Cl_F in a sheet of AcFBrI (1/9 substitution) was studied in SOGGA (remark: doubtful: it includes the strain energy of another functional's geometry), where its substitutional energy equals 3.14 eV.